Calculated properties

## MnAsSe₄, 2D sheet
DFT-PBEsol results
electronic DOS in a window of about ±0.4 eV centered on the Fermi energy: 0.350 states/eV per atom
spin polarization around the Fermi energy: 1.23 %
largest on-site spin moment: 2.573 μB

## tetragonal MgAu₂Bi (P4/mmm), neutral missing bismuth atom, calculated in a cell of 32 atoms
DFT-r2SCAN results
electronic DOS in a window of about ±0.4 eV centered on the Fermi energy: 0.338 states/eV per atom

## orthorhombic GaAlSb₂ (C222), substitutional tellurium on the antimony site, 16.7% Te doping
r2SCAN+SOC results
electronic DOS in a window of about ±0.4 eV centered on the Fermi energy: 0.339 states/eV per atom

## tetragonal Fe₂PtNi (I4/mmm), neutral missing platinum atom, calculated in a cell of 32 atoms
DFT-HSE06 results
electronic DOS in a window of about ±0.4 eV centered on the Fermi energy: 0.391 states/eV per atom
spin polarization around the Fermi energy: -52.09 %
largest on-site spin moment: 3.357 μB

## Ti2AlN (P63/mmc), Co substituting for Ti, 1 in 16
rMS-RPBEl results
electronic DOS in a window of about ±0.4 eV centered on the Fermi energy: 0.409 states/eV per atom
spin polarization around the Fermi energy: 0.35 %
total spin moment per cell: 1.834 μB
largest on-site spin moment: 1.504 μB

## rhombohedral Hf₄MoC₃N₂ (R-3m)
DFT-r2SCAN results
electronic DOS in a window of about ±0.4 eV centered on the Fermi energy: 0.237 states/eV per atom

## Mg4RhPd2Ag (R-3m), neutral Ag-on-Pd antisite, 32-atom cell
DFT-PBEsol results
electronic DOS in a window of about ±0.4 eV centered on the Fermi energy: 0.400 states/eV per atom

## orthorhombic Nb₃CN₂ (Immm), neutral missing niobium atom (site 1 of 2), calculated in a cell of 30 atoms
DFT-r2SCAN results
electronic DOS in a window of about ±0.4 eV centered on the Fermi energy: 0.353 states/eV per atom